{"formula": "α-cristobalite SiO2(101) with a single-silanol density of 4.9 nm⁻²", "case": "reaction O-Al(iBu)2* → O-AlH(iBu)* + Me2C=CH2 (β-hydride elimination; following O-H* + Al(iBu)3 → O-Al(iBu)2* + isobutane; the grafted Al is bonded to one O and one OH of the surface), cell area 1.63 nm²", "xc": "r²SCAN+rVV10", "computed initial band gap E_g of the thin slab with its surface states [eV]": 4.27, "computed thin-slab band gap with surface states for the activated complex [eV]": 4.05, "computed thin-slab band gap with surface states for the product surface after any gaseous product has desorbed [eV]": 5.29}